Simulation summary

At the PET-MAD-S 1.6 (machine-learned potential) level, the (11-20) surface of Cu2CdSn (space group P-6m2) (8.4 Å film) shows a specific surface energy of 0.93 J/m².